* (111)-oriented fluorite-type cobalt disilicide surface, 15.3 Å thick film: optB88-vdW D(E) averaged from about 0.2 eV below to about 0.2 eV above EF 0.458 states/eV per atom
* (010)-oriented Ta2Mo3 surface (space group Fmmm), 4.6 Å thick film: DFT-PBE D(E) averaged from about 0.2 eV below to about 0.2 eV above EF 1.252 states/eV per atom
* (11-20)-oriented hexagonal tungsten mononitride surface (space group P-6m2), 8.5 Å thick film: DFT-PBEsol D(E) averaged from about 0.2 eV below to about 0.2 eV above EF 0.530 states/eV per atom
* D022-TiGa3 (space group I4/mmm), (100) surface, 5.7 Å film: DFT-PBE D(E) averaged from about 0.2 eV below to about 0.2 eV above EF 0.812 states/eV per atom
* (100)-oriented Ni4As3Bi surface (space group Imm2), 5.5 Å thick film: DFT-PBEsol D(E) averaged from about 0.2 eV below to about 0.2 eV above EF 0.482 states/eV per atom
* (111)-oriented face-centered cubic palladium surface, 6.8 Å thick film: optB88-vdW D(E) averaged from about 0.2 eV below to about 0.2 eV above EF 2.529 states/eV per atom
* costibite (cobalt antimony sulfide), (100) facet, 9.1 Å thick film: DFT-PBEsol D(E) averaged from about 0.2 eV below to about 0.2 eV above EF 0.697 states/eV per atom
* (110)-oriented NbRh surface (space group P4/mmm), 8.0 Å thick film: DFT-r2SCAN D(E) averaged from about 0.2 eV below to about 0.2 eV above EF 1.122 states/eV per atom